Simulation summary

## CHOH adsorbed on Cl-precovered Mo(110) with 5.3 Cl atoms per nm², surface cell area 1.12 nm²
optB88-vdW//rev-vdW-DF2 results
remark: the same calculation in rev-vdW-DF2 missed its lab check on clean surfaces; an adsorbed state may be short-lived
E_ads − E_ads(clean surface), positive if weaker: 0.42 eV

## the gas-phase reaction ZnPh2 → ZnPh + Ph
ωB97M(2)//PBE0-D3(BJ) results
remark: not checked against measurements
BDE_298: 358.3 kJ/mol

## wurtzite-type GaN with neodymium substituted on 8.33% of the cation sites, zero pressure, one Ga44Nd4N48 SQS, single-domain state
DFT (PBEsol) results
remark: not checked against measurements
piezoelectric tensor component e33: 0.97 C/m²
piezoelectric tensor component e31: -0.48 C/m²
piezoelectric tensor component e15: -0.31 C/m²
piezoelectric stress constant e31,f of a clamped thin film: -0.79 C/m²

## gaseous SiFCl3, name: trichlorofluorosilane
binary-encounter-Bethe (BEB) theory on Hartree-Fock orbitals with an ωB97M-V threshold results
remark: not checked against measurements
total EI cross section (200 eV): 9.10 Å²
total EI cross section (500 eV): 5.39 Å²
total EI cross section (1000 eV): 3.27 Å²